Task: estimate the HSE06 ΔSCF on r2SCAN+rVV10 geometries result for a Xe atom (no bond to the surface) of reacted XeF2 (split into Xe (with no bond to the surface), HF (with H from the slab, with no bond to the surface) and F (on Si)) on H/4H-SiC(0001) (1 ML, atop Si) (coverage 1.02 × 10¹⁴ cm⁻²) (remark: its lab check passed, but had no case like this; other products may be lower).
Answer: Xe 3d5/2 binding energy (referenced to the vacuum level of the adsorbate-free surface, calibrated to one measured line) 675.13 eV

Q: What does r2SCAN meta-GGA give for Ge on Al's site next to a vacancy of Al in wurtzite AlN (space group P63mc) (in the lowest form on its migration path) (remark: a rival form or path lies close; not checked against measurements)?
A: The ΔV_rel (q = -2, EF = EV) is 5.5 Å3 and the defect relaxation volume in charge state -2 at EF = E_CBM is -8.0 Å3.

Task: estimate the HSE06 on r2SCAN+rVV10 geometries result for polar orthorhombic ZrO2 (space group 29) with cation-site Ba at 9.38% and compensating O vacancies on 4.69% of the O sublattice (fully relaxed, one Zr29Ba3O61 SQS, lowest unconstrained polarization switching pathway found for 32 f.u.) (remark: not checked against measurements; the polar phase is strongly distorted; the saddle is unconfirmed).
Answer: barrier height for polarization switching 28.7 meV per formula unit

Task: estimate the DFT (PBEsol) result for Ba1 Cu2 P4 (space group Fddd) (r²SCAN geometry, a < b < c setting).
Answer: specific Sharvin conductance, (111) plane 0.119 ×10¹⁵ S/m²

Q: What does HSE06 hybrid DFT give for an O vacancy with one extra F atom near the interface between (001)-oriented bixbyite In2O3 and an amorphous Al2O3 overlayer (at a depth of 7.3 Å from interface 1 in bixbyite In2O3) (remark: one site in one model; not checked against measurements)?
A: The binding energy (positive if bound) relative to interstitial F 7.2 Å into the bixbyite In2O3 (Fermi level at the VBM of bixbyite In2O3) is 0.40 eV, the binding energy (positive if bound) relative to interstitial F 7.2 Å into the bixbyite In2O3 (Fermi level at mid-gap of bixbyite In2O3) is 3.00 eV and the binding energy (positive if bound) relative to interstitial F 7.2 Å into the bixbyite In2O3 (Fermi level at the CBM of bixbyite In2O3) is 3.27 eV.

Q: What does transition-state theory on rev-vdW-DF2//r2SCAN+rVV10 give for the reaction [C2H2N3]* + Ru(EtCp)2 → EtCp* + [C2H2N3]Ru(EtCp) (Ru(EtCp)2 = bis(ethylcyclopentadienyl)ruthenium) at a full inhibitor layer of 1,2,4-triazole (bound by triazole + OH* → C2H2N3* + H2O; 3.4 per nm²) on amorphous SiO2 with 4.1 OH per nm² (1.45 nm² cell, gas at 10 Pa) (remark: not checked against measurements; a higher saddle may lie on the way; from a constrained structure, not a true saddle; one patch of a glass that a learned potential made; the by-product is still bonded; the slab has a lower form; with estimated vibrations)?
A: The lg(k_rev/s⁻¹), T = 250 °C is 1.4.

Q: What does transition-state theory on optB88-vdW//r2SCAN+rVV10 give for the reaction [C6H5N]H* + Hf(NMe2)4 → [C6H5N]Hf(NMe2)3* + HNMe2 (Hf(NMe2)4 = tetrakis(dimethylamido)hafnium) at a full inhibitor layer of aniline (bound by aniline → C6H6N* + ½ H2; 2.6 per nm²) on clean (110) facet of Mo (1.54 nm² surface unit cell, gas-phase pressure of 10 Pa) (remark: not checked against measurements; with estimated vibrations)?
A: The log10 of the site-normalized net reaction rate in s⁻¹ at 150 °C, with competing channels neglected is -11.1, the log10 of the site-normalized net reaction rate in s⁻¹ at 250 °C, with competing channels neglected is -10.2 and the log10 of the site-normalized net reaction rate in s⁻¹ at 350 °C, with competing channels neglected is -9.5.

Task: estimate the r2SCAN+rVV10 result for a C atom (in CH3O3S; bonded to 3 H and S) of the adsorbed product of the step OH* + MeSO3H → O3SMe* + H2O on hydroxylated monoclinic ZrO2(-111), with 4.5 bridging OH per nm² (coverage 0.75 per nm²) (remark: the product may have lower forms).
Answer: interatomic distance between bonded C and H atoms 1.09 Å, interatomic distance between bonded C and S atoms 1.76 Å and height above the topmost non-hydrogen atom of the adsorbate-free surface 2.8 Å

Q: What does r2SCAN meta-GGA give for wurtzite AlN with oxygen substituted on 6.25% of anion sites and a compensating cation-vacancy concentration of 2.08% of cation sites ((0001) film at +2% biaxial strain, Al47N45O3 cell, single domain) (remark: the same calculation in r2SCAN+rVV10 missed its lab check)?
A: The effective piezoelectric coefficient d33,f of a clamped film along the film normal is 5.95 pm/V.

Q: What does r2SCAN+rVV10 give for wurtzite GaN co-doped with Mg (8.33% of cation sites) and Si (8.33% of cation sites) ((0001) film, in-plane biaxial strain 0%, a single quasi-random Ga40Mg4Si4N48 configuration)?
A: The CN_eff(N) is 3.8 and the average bond length lav of N is 1.924 Å.

Task: estimate the RPBE//rev-vdW-DF2 result for the reaction NH3* + F* → NH2* + HF* on Ru(0001) precovered with 5.9 N per nm² (1.02 nm² cell).
Answer: activation energy relative to the separately adsorbed reactants 1.25 eV, reverse reaction barrier with respect to separately adsorbed products 0.51 eV and transition-state energy relative to that on the clean surface, both referenced to the gas phase 0.38 eV

Task: estimate the optB88-vdW//rev-vdW-DF2 result for SiFN(CH3)2* → N(CH3)2* + SiF* on TiSi2(021) (C49, Si-term., a < c < b) (remark: the same calculation in rev-vdW-DF2 missed its lab check).
Answer: Ea from the adsorbed reactant 0.29 eV